With DFT-r2SCAN, we obtain for the (10-12) surface of MgCN2 [P63/mmc] (ending in N over C) an occupied surface-state level above the bulk VBM of 0.90 eV and a mean of the two principal surface stresses (tension positive) of -0.8 N/m.
Calculations on the (10$\bar{2}$) facet of LaZnB$_5$O$_{10}$ [P2$_1$/c] (outermost layer LaO, subsurface BO) with DFT-r2SCAN yield an occupied surface-state level above the bulk VBM of 0.24 eV, an onset of empty surface states below the bulk CB edge of 0.44 eV and a mean of the two principal surface stresses (tension positive) of 0.9 N/m.
With r²SCAN+rVV10, we obtain for the (001) surface of C4H12CaO10 [P-1] (ending in O over H) an occupied surface-state level above the bulk VBM of 0.40 eV and a mean of the two principal surface stresses (tension positive) of 0.2 N/m.
Calculations on the (100) surface of Sr2P2O7 [Pnma] (ending in O (out of SrO) over P, 2 O, O, Sr (out of SrO), 2 O, Sr, PO, PO, Sr, 2 O and SrO) with DFT-r2SCAN yield an occupied surface-state level above the bulk VBM of 2.25 eV, an onset of empty surface states below the bulk CB edge of 0.83 eV and a mean of the two principal surface stresses (tension positive) of 0.0 N/m.
Calculations on the (001) facet of Ag$_2$In$_2$Te$_3$S [C2] (outermost layer half a layer of Te, subsurface Ag) with r²SCAN+rVV10 yield an occupied surface-state level above the bulk VBM of 0.11 eV and a mean of the two principal surface stresses (tension positive) of 0.1 N/m.
With r²SCAN+rVV10, we obtain for the (001) facet of KAl$_2$Br$_7$ [P2$_1$/c] (outermost layer Br (out of KBr$_3$), subsurface AlBr, Br, KBr$_2$ (out of KBr$_3$) and Br) an occupied surface-state level above the bulk VBM of 0.13 eV and a mean of the two principal surface stresses (tension positive) of 0.1 N/m.
With DFT-r2SCAN, we obtain for the (001) facet of Sr$_2$Sn(OH)$_8$ [P2$_1$/c] (outermost layer half a layer of O$_4$H$_2$, subsurface 2 H) an occupied surface-state level above the bulk VBM of 0.27 eV, an onset of empty surface states below the bulk CB edge of 0.26 eV and a mean of the two principal surface stresses (tension positive) of 0.2 N/m.
With DFT-r2SCAN, we obtain for the (110) surface of ZrMo2O8 [Pmn21] (ending in O over O, O and Mo) an occupied surface-state level above the bulk VBM of 1.02 eV and a mean of the two principal surface stresses (tension positive) of 0.5 N/m.
Calculations on the (110) surface of GdVO4 [I41/amd] (ending in 2 O over GdV) with DFT-r2SCAN yield an occupied surface-state level above the bulk VBM of 0.37 eV and a mean of the two principal surface stresses (tension positive) of 1.6 N/m.
Calculations on the (001) surface of Sr3Se2S [Immm] (ending in Se over Sr) with r²SCAN+rVV10 yield an occupied surface-state level above the bulk VBM of 0.67 eV and a mean of the two principal surface stresses (tension positive) of 0.6 N/m.
Calculations on the (110) facet of Sr$_6$Al$_7$O$_{16}$F [I$\bar{4}$2d] (outermost layer O (out of AlO), subsurface half a layer of Al$_2$O$_4$, Al, O, SrO$_2$, Al (out of AlO) and Sr) with DFT-r2SCAN yield an occupied surface-state level above the bulk VBM of 1.12 eV and a mean of the two principal surface stresses (tension positive) of 1.4 N/m.
Calculations on the (0001) facet of CaZrTeO$_6$ [P$\bar{3}$1c] (outermost layer half a layer of Ca, subsurface 3 O) with DFT-r2SCAN yield an occupied surface-state level above the bulk VBM of 0.20 eV and a mean of the two principal surface stresses (tension positive) of -1.1 N/m.
Calculations on the (110) surface of MgSc2S4 [Fd-3m] (ending in half a plane of S over half a plane of Sc, half a plane of S and MgScS2) with DFT-r2SCAN yield an occupied surface-state level above the bulk VBM of 0.34 eV and a mean of the two principal surface stresses (tension positive) of -0.2 N/m.
Calculations on the (101) surface of Sr2GaSbO6 [I4/m] (ending in half a plane of Ga over O) with DFT-r2SCAN yield an occupied surface-state level above the bulk VBM of 0.53 eV and a mean of the two principal surface stresses (tension positive) of -2.0 N/m.
Calculations on the (100) surface of CaTa2O6 [Pm-3] (ending in half a plane of CaO2 over 2 O) with DFT-r2SCAN yield an occupied surface-state level above the bulk VBM of 0.24 eV and a tensile surface stress averaged over both faces and all in-plane directions of 1.7 N/m.
With DFT-r2SCAN, we obtain for the (100) facet of HfGe$_2$O$_6$ [C2/c] (outermost layer O, subsurface Ge, O and O) an occupied surface-state level above the bulk VBM of 0.37 eV and a mean of the two principal surface stresses (tension positive) of -0.6 N/m.